First-principles data

We ran r2SCAN+rVV10 on a T-phase (P4mm) PbZr₀.₅Ti₀.₅O₃ (001) layer between two grounded Pd (001) contacts (17 cation planes thick, ending in PbO, ordered alloy, fcc Pd strained to fit the film, single domain, planes counted from the interface that the polarization points away from) (remark: not checked against measurements; an interface reacted) and found that its average cation charge from Bader analysis in cation layer 13 is 1.40 e, its average cation charge from Bader analysis in cation layer 14 is 2.45 e, its average cation charge from Bader analysis in cation layer 15 is 1.40 e, its average cation charge from Bader analysis in cation layer 16 is 2.44 e and its average cation charge from Bader analysis in cation layer 17 is 1.02 e.
When a T-phase (P4mm) BaTiO₃ (001) layer between two grounded Pt (001) contacts (17 cation planes thick, ending in TiO2, fcc Pt strained to fit the film, abrupt single-domain model, with Al in place of all the outermost cations at its top interface, polarized toward the top interface, reached by spontaneous reversal from the opposite polarity, planes counted from the interface that the polarization points away from) is calculated with r2SCAN+rVV10 (remark: not checked against measurements), the average cation charge from Bader analysis in cation layer 13 is 2.30 e, the average cation charge from Bader analysis in cation layer 14 is 1.56 e, the average cation charge from Bader analysis in cation layer 15 is 2.30 e, the average cation charge from Bader analysis in cation layer 16 is 1.56 e and the average cation charge from Bader analysis in cation layer 17 is 2.49 e.
When a shorted capacitor of tetragonal (P4mm) PbTiO3 (001) between RuO2-ended SrRuO3(001) electrodes (17 cation planes thick, ending in PbO, cubic perovskite SrRuO3 strained to fit the film, abrupt single-domain model, with La in place of all the outermost cations at its top interface, polarized away from the top interface, planes counted from the interface that the polarization points away from) is calculated with r2SCAN+rVV10 (remark: not checked against measurements), the average cation charge from Bader analysis in cation layer 13 is 1.43 e, the average cation charge from Bader analysis in cation layer 14 is 2.30 e, the average cation charge from Bader analysis in cation layer 15 is 1.43 e, the average cation charge from Bader analysis in cation layer 16 is 2.29 e and the average cation charge from Bader analysis in cation layer 17 is 1.42 e.
We ran r2SCAN+rVV10 on a metal–ferroelectric–metal stack (P4mm PbTiO₃ (001) film, NiAl (001) electrodes with Ni termination, short-circuited) (16 cation planes thick, ending in TiO2 below and PbO above, CsCl-type NiAl strained to fit the film, abrupt single-domain model, polarized away from the top interface, planes counted from the interface that the polarization points away from) (remark: not checked against measurements) and found that its average cation charge from Bader analysis in cation layer 13 is 1.43 e, its average cation charge from Bader analysis in cation layer 14 is 2.29 e, its average cation charge from Bader analysis in cation layer 15 is 1.43 e and its average cation charge from Bader analysis in cation layer 16 is 2.03 e.